Crystal; Space group; Functional; Remark; Result
In3Ga2P5; I-4m2; PBEsol; -; calculated smallest direct gap 0.811 eV
Cd3Nd; Fm-3m; MACE-MPA-0 (machine-learned potential); not the ground state; volume 24.4 Å³/atom